## disilicon dinitride oxide, struck O lattice atom, sinoite-type, c < b < a setting, 2-coordinated by Si, 200-atom cell, T = 0 K, PKA direction ~3° from [001], 79° from the closest bond direction, passing 0.2 Å from the O atom 4.8 Å ahead
r2SCAN molecular dynamics results
peak kinetic energy of any non-PKA atom (11.9 eV recoil): 1.2 eV
peak kinetic energy of any non-PKA atom (14.3 eV recoil): 1.3 eV
peak kinetic energy of any non-PKA atom (15.7 eV recoil): 0.8 eV

## tungsten disulphide, struck S lattice atom, 2H, atom with 3 W neighbours, 150-atom supercell, 0 K, lattice constants from r2SCAN+rVV10, PKA direction ≈3° from [0001], 47° from the direction to a bonded neighbour, path passing 0.2 Å from the S atom 3.1 Å along it
r2SCAN molecular dynamics results
peak kinetic energy of any non-PKA atom (6.91 eV recoil): 0.7 eV
peak kinetic energy of any non-PKA atom (11.9 eV recoil): 1.8 eV
peak kinetic energy of any non-PKA atom (20.6 eV recoil): 5.4 eV
peak kinetic energy of any non-PKA atom (24.8 eV recoil): 6.6 eV
peak kinetic energy of any non-PKA atom (29.7 eV recoil): 12.1 eV
peak kinetic energy of any non-PKA atom (32.6 eV recoil): 15.4 eV